According to r²SCAN, orthorhombic InB4P4Sb (Imm2, no. 44) has a density of states within about 0.2 eV of the Fermi level of 0.059 states/eV per atom. At the GGA-PBEsol level, tetragonal VNi2Zn (P4/mmm, no. 123) shows a density of states within about 0.2 eV of the Fermi level of 0.636 states/eV per atom, a mean Fermi velocity of 3.874 10⁵ m/s, a shear modulus (Hill average) of 89.53 GPa, a Young's modulus (Hill average) of 233.3 GPa, an elastic constant C11 of 341.2 GPa and an elastic constant C12 of 92.03 GPa. At the r²SCAN level, trigonal SnGe2 (P-3m1, no. 164) (under biaxial strain of -1% in the (0001) plane) shows a density of states within about 0.2 eV of the Fermi level of 0.030 states/eV per atom, an energy relative to the unstrained cell of 2.354 meV/atom and a mean in-plane stress, positive in tension of -1.435 GPa. According to LDA, tetragonal WNi2Au (P4/mmm, no. 123) (in the WNi2Cu lattice) has a density of states within about 0.2 eV of the Fermi level of 0.506 states/eV per atom and a mean Fermi velocity of 4.902 10⁵ m/s.